When aqueous In–O hydrolysis (cluster: In(OH)2(H2O)-OIn(OH)2(H2O), model for: In2O3, reagent: H2O, assisting species: NH3) (3 additional explicit water molecules, 1 M etchant, hydrolysis) is calculated with ωB97M-V/C-PCM//B3LYP-D4 (remark: this method missed its lab check; in ωB97M-V/SMD it lies below a neighboring minimum, so is no barrier from that side; includes the metal's uptake of water; the metal may hold too few waters; forms with a further bridge, which can be much lower, were left out), the ΔG(separated reactants → TS) at 25 °C for In–O rupture is -44.5 kJ mol⁻¹.
When N on O's site near the interface of amorphous HfO2 on amorphous InGaZn4O7 (6.5 Å into the amorphous InGaZn4O7 from interface 2, at a site bonded to 1 Ga + 1 In + 2 Zn) is calculated with HISS (remark: one site in one model; a metastable level in HSE06; the glass itself may hold the carrier; includes a wider rearrangement of the stack; not converged with the cell's size; the same calculation in HSE06 missed its lab check), the +2/+1 CTL referenced to the VBM of amorphous InGaZn4O7 is 2.62 eV.
When the reaction B2H6(g) → BH3* + BH3(g) (dissociative adsorption) at the two atoms of one dimer (bare Si and bare Si) on H-passivated Si0.25Ge0.75(001)-2×1, except at the reaction site, pseudomorphic to Si with −3.0% in-plane strain (2.36 nm² supercell) is calculated with RPBE//r2SCAN+rVV10 (remark: not checked against measurements; one random arrangement of the alloy), the pre-reaction adsorption energy, negative when bound is 0.24 eV and the energy of reaction between isolated reactants and isolated products is 0.31 eV.
We ran rev-vdW-DF2 on an ordered monolayer of the phosphonic acid C12H24F3O3P (R-PO(OH)2 → RPO3H* + ½ H2, R = 12,12,12-trifluorododecyl) on bare Ir(111) substrate (molecular coverage 3.93 nm⁻², 1 per periodic cell) (remark: this kind of calculation missed its lab check; such tilts were far too large) and found that its chain tilt angle from the surface normal is 46 degrees.